First-principles data

Crystal	System	Method	Remark	Activation barrier from the adsorbed reactant [eV]	Energy of the transition state relative to the gas-phase reactant [eV]
reaction RuCp2* → Ru(Cp)* + (Cp)* on Ru(0001) precovered with 1.9 (Cp) per nm²	1.59 nm² cell	rev-vdW-DF2	this method missed its lab check on clean surfaces' barriers; DFT didn't follow the whole path	1.36	0.73